First-principles data

The (111) surface plane of Li-Ga compound LiGa₃ (Pm-3m) (7.0 Å film) was studied in PET-OMat-S (machine-learned potential), where its surface energy equals 0.47 J/m².